First-principles data

MACE-MPA-0 (machine-learned potential) gives the (0 0 1) facet of RuLiO$_{3}$ (Pnma) (10.0 Å thick film) an E$_{surf}$ of 0.87 J m-2.

MACE-MPA-0 (machine-learned potential) gives a Sn$_\text{Sb}$ center in ordered AlP$_{0.5}$Sb$_{0.5}$ (I$\bar{4}$2d) (substituted fraction x = 1/16) an energy of substitution of 0.74 eV.